Simulation summary

Calculations on Cu (Fm-3m) (in tension along [100], other stresses relaxed) with r2SCAN meta-GGA (remark: past the first instability in r2SCAN) yield a transverse strain perpendicular to the loading direction and to [010] at 25% tensile strain of -5.6 %, a transverse strain perpendicular to the loading direction and to [010] at 25.6% tensile strain of -5.6 %, a transverse strain perpendicular to the loading direction and to [010] at 26.2% tensile strain of -5.7 %, a transverse strain perpendicular to the loading direction and to [010] at 27.5% tensile strain of -5.8 %, a transverse strain perpendicular to the loading direction and to [010] at 30% tensile strain of -5.9 % and a transverse strain perpendicular to the loading direction and to [010] at 32.5% tensile strain of -6.1 %.
With LAK on r2SCAN geometries, we obtain for a Ga atom (bonded to 4 O; 3.28 Å from the defect) at interstitial H (charge -1; as H on metal; nearest metals Zn at 1.7 Å, Zn at 1.7 Å, Zn at 2.4 Å, Zn at 3.1 Å and In at 3.1 Å) in amorphous indium gallium zinc oxide with an atomic ratio of In:Ga:Zn = 1:3:2 (remark: such values missed their lab check; a learned potential made the glass; usually not the lowest form at this charge) a ⁷¹Ga quadrupolar coupling constant C_Q of -23.5 MHz.
With r2SCAN meta-GGA, we obtain for a substitutional magnesium impurity in Si (total magnetic moment 2 μB for q = 0 and 1 μB for q = -1) (remark: the spin is unsure) a mass-weighted atomic displacement between the relaxed 0 and -1 charge states of 1.14 amu^½ Å and a largest atomic displacement between the 0 and -1 charge states of 0.07 Å.
With transition-state theory on ωB97M(2)//PBE0-D3(BJ), we obtain for the gas-phase reaction Ti(NEt2)4 + HF → TiF(NEt2)3 + HNEt2 (remark: not checked against measurements; the reactants first form a complex; the barrier from the reactants' complex may be much higher) a log10 of the pseudo-first-order rate coefficient (s⁻¹) at 200 °C under 100 Pa of the co-reactant of 6.0, a log10 of the pseudo-first-order rate coefficient (s⁻¹) at 300 °C under 100 Pa of the co-reactant of 5.2 and a log10 of the pseudo-first-order rate coefficient (s⁻¹) at 400 °C under 100 Pa of the co-reactant of 4.7.
With HSE06 ΔSCF on r2SCAN+rVV10 geometries, we obtain for a surface Ga atom (bonded to 3 O, and to O of the adsorbate; 1.3 Å below the adsorbate-free surface's top heavy atom) beside intact adsorbed hexafluoroacetylacetone (enol) on a-InGaZnO4 (6.9 OH/nm²) (surface coverage 0.86 nm⁻²) (remark: its lab check passed, but had no case like this; one small patch, and a learned potential made the glass; the surface is metastable, as it has a lower form; at best metastable, as a reacted form is lower; a bond of the surface opens) a Ga 2p3/2 relative binding energy (substrate line set to zero) of 0.90 eV.
Calculations on the reaction O-H* + Ru(C6H6)(chd) → O-Ru(C6H6)(chd·H)* (Ru(C6H6)(chd) = (benzene)(1,3-cyclohexadiene)ruthenium) at a full inhibitor layer of acetic acid (bound by AcOH + OH* → C2H3O2* + H2O; 0.7 per nm²) on model SiOCH: methylated a-SiO2, 2.8 Si-CH3 nm⁻², 1.4 OH nm⁻² (cell footprint 1.45 nm², gas pressure set to 10 Pa) with transition-state theory on r2SCAN+rVV10 (remark: not checked against measurements; a spectator ligand has slipped on or left its metal; from a constrained structure, not a true saddle; one patch of a glass that a learned potential made; the slab may have a lower form; with estimated vibrations) yield an Arrhenius activation energy at 250 °C, relative to the adsorbed state of 2.14 eV, a log10 of the pre-exponential factor for the reaction from the adsorbed state in s⁻¹ at 250 °C of 11.5, a log10[k(250 °C)/s⁻¹] for the adsorbed precursor state reacting of -9.1, a log10(k_rev/s⁻¹) at 250 °C of 5.0 and a log10 of the forward turnover frequency in s⁻¹ at 250 °C, neglecting the reverse reaction of -18.1.
With r2SCAN-D4/SMD//B3LYP-D4, we obtain for the aqueous cleavage of the Ge-H bond of GeH(GeH3)2-H (a cluster model of germanium) by HO2⁻ (keeping its O-O bond) (explicit solvation by 3 further H2O, 1 mol dm⁻³ etchant, direct mechanism involving no adduct, as an alternative to the lowest route found) (remark: this method missed its lab check; ωB97M-V's barriers for Ge and SiGe are far above those from measured etch rates) a largest free energy barrier at 25 °C measured from the reactants or any preceding minimum of 119.0 kJ mol⁻¹.
With HSE06-D3//r2SCAN+rVV10, we obtain for AlMe3 adsorbed on hydroxylated wurtzite ZnO(10-10), with 3.0 terminal OH, 3.0 bridging OH and 3.0 H2O per nm² (molecularly adsorbed at 0.75 per nm²) (remark: not checked against measurements; counts from the monomer, though the vapour can be largely dimers; a bond of the surface opens) a ΔE_ads (negative means binding) of -1.62 eV.
Calculations on CH2NH2 adsorbed on Si-terminated HfSi(210) (axes b < c < a) with r2SCAN+rVV10//rev-vdW-DF2 (remark: the same calculation in rev-vdW-DF2 missed its lab check) yield a formation energy E_f with respect to gaseous CH4, NH3 and H2 of 0.59 eV.
With CCSD(T)//ωB97X-D3(BJ), we obtain for gaseous SnOF2 (name: difluorooxotin) (remark: not checked against measurements) an IP_vert of 11.36 eV, an adiabatic ionization potential of 10.94 eV, an electron affinity at the fixed neutral geometry of 1.75 eV, an adiabatic EA of 2.95 eV and a vertical electron detachment energy of the anion of 4.15 eV.
Calculations on an In atom (bonded to 6 O; 3.63 Å from the defect) at an O vacancy (charge 0; the missing O was bonded to 1 Ga and 2 Zn; nearest metals Ga at 1.6 Å, Zn at 1.7 Å, Zn at 1.7 Å, Zn at 3.0 Å and Zn at 3.2 Å) in amorphous indium gallium zinc oxide with an atomic ratio of In:Ga:Zn = 5:1:3 with r2SCAN meta-GGA (remark: not checked against measurements; a learned potential made the glass; with the core hole its sign may differ) yield an initial-state In 1s binding energy relative to the average for indium in the defect-free film of -0.12 eV and an initial-state indium 1s core-electron binding energy minus that of the same atom without the defect of -0.04 eV.
With HSE06 (relaxed in HSE06), we obtain for amorphous indium zinc oxide (In:Zn = 1:1 in atomic ratio) with interstitial hydrogen (EF at the CBM, referenced to ½H2) (remark: a learned potential made the glass; not checked against measurements; some of its traps are shallow in r2SCAN, and may ionise in a larger cell) a standard deviation of the site-dependent formation energy for the charge state q = -1 of 0.54 eV and an RMS deviation of the formation energy from its site average (q = -1, q = -1 limited to hydride configurations) of 0.35 eV.
With PBE0-D3(BJ)//ωB97X-D3(BJ), we obtain for gaseous RuOF3 (name: trifluorooxoruthenium) (remark: not checked against measurements) an IP_vert of 11.20 eV, an adiabatic ionization potential of 10.86 eV and an electron affinity at the fixed neutral geometry of 2.80 eV.
Calculations on a Zn atom (neighbours O at 1.90, 1.95, 2.11 and 2.36 Å; H at 1.62 Å; nearest metal Zn at 2.83 Å; 1.62 Å from the defect) at interstitial H (charge 0; as H on metal; nearest metals Zn at 1.6 Å, Zn at 1.7 Å, Ga at 2.6 Å, Zn at 2.7 Å and Zn at 2.9 Å) in amorphous Ga-Zn oxide (Ga:Zn = 1:2) with LAK on r2SCAN geometries (remark: a learned potential made the glass; the structure isn't a minimum in HSE06; the isotropic part lacks core polarization; this form is never the stable one in HSE06) yield an isotropic part of the ⁶⁷Zn hyperfine interaction of 26.7 MHz, a principal ⁶⁷Zn HFCC (smallest in magnitude) of 14.4 MHz, an intermediate-magnitude ⁶⁷Zn A-tensor principal component of 26.9 MHz and a largest-magnitude principal component of the zinc-67 hyperfine interaction of 38.7 MHz.
With ωB97M-V without VV10//ωB97X-D3(BJ), we obtain for gaseous Au(N2) (name: (dinitrogen)gold) (remark: not checked against measurements) a static electronic polarizability (αxx + αyy + αzz)/3 of 7.42 Å³.
With transition-state theory on rev-vdW-DF2//r2SCAN+rVV10, we obtain for the etch step HBr(g) → Br (on 1 Si) + H (on 1 N) (HBr splitting its H-Br bond, starting over Si and N) on adsorbate-free β-Si3N4(10-10) (cell area 1.32 nm²) (remark: not checked against measurements) a decadic logarithm of the barrier-crossing rate constant in s⁻¹ from the adsorbed state at 25 °C of 9.1, a decadic logarithm of the barrier-crossing rate constant in s⁻¹ from the adsorbed state at 250 °C of 10.5 and a decadic logarithm of the barrier-crossing rate constant in s⁻¹ from the adsorbed state at 600 °C of 11.3.
With PBE0-D3(BJ), we obtain for the gas-phase reaction Ta(NtBu)(OiPr)3 → Ta(NtBu)(OH)(OiPr)2 + propene (remark: not checked against measurements) a single-step barrier height in enthalpy at 298 K of 248.4 kJ mol⁻¹ and a ΔS‡ (298 K, 1 bar), one step of 18 J/(mol K).
With r2SCAN-D4//ωB97X-D3(BJ), we obtain for the gas-phase dissociative electron attachment e⁻ + SiMe3 → SiMe2 + CH3⁻ (remark: not checked against measurements) a 0 K thermochemical threshold energy of 2.93 eV.
Calculations on gas-phase Mg(CF3)Cl fragmentation yielding MgCl and CF3 with B2GP-PLYP-D3(BJ)//ωB97X-D3(BJ) (remark: not checked against measurements) yield a BDE(0 K) of 2.69 eV.
With r2SCAN-D4//ωB97X-D3(BJ), we obtain for gas-phase NiI(NH2) fragmentation yielding NiI and NH2 (remark: not checked against measurements) a BDE(0 K) of 3.22 eV.
Calculations on oxygen-site nitrogen in tetragonal rutile SnO2 (charge +1, spin 1, about Cs symmetry, nucleus: Sn with 5 O at 1.99 to 2.06 Å and 1 N at 2.43 Å, 2.43 Å from the atom with the most spin) with HSE06 hybrid DFT (remark: this charge is never the stable one; the isotropic part lacks core polarization) yield a Fermi contact term of the ¹¹⁹Sn hyperfine interaction of 296 MHz and an axial component b of the tin-119 hyperfine tensor (A∥ = A_iso + 2b) of -6.99 MHz.
Calculations on orthorhombic TiSi2 (Fddd) (C54 phase with b < a < c, strained uniaxially along the (001) normal, no lateral cell relaxation) with r2SCAN meta-GGA yield a d(Ti–Si) of the most stretched bond at tensile strain ε = 0% of 2.545 Å, a d(Ti–Si) of the most stretched bond at tensile strain ε = 1.2% of 2.568 Å, a d(Ti–Si) of the most stretched bond at tensile strain ε = 3% of 2.601 Å, a d(Ti–Si) of the most stretched bond at tensile strain ε = 6% of 2.659 Å and a d(Ti–Si) of the most stretched bond at tensile strain ε = 9% of 2.717 Å.
Calculations on Ti at the symmetric [1-210] tilt grain boundary with (10-11) boundary plane in hcp Ru (1 solute atom per 0.66 nm²) with r2SCAN meta-GGA (remark: only its sign was checked against measurements) yield a ΔW_sep per solute atom (Rice-Wang), as-cleaved solute site, negative for embrittlement of 0.04 eV and a W_sep(segregated) − W_sep(clean), as-cleaved solute position of 0.01 J m-2.
With r2SCAN meta-GGA, we obtain for Ca-Si co-doped wurtzite Al0.67Sc0.33N with 2.08% Ca and 2.08% Si on the cation sites (zero stress, one Al30Sc16SiCaN48 special quasirandom structure (SQS)) (remark: the same calculation in r2SCAN+rVV10 missed its lab check) a basal-plane high-frequency permittivity ε∞,11, 3 ∥ c of 4.97 and an ion-clamped dielectric constant parallel to c of 5.20.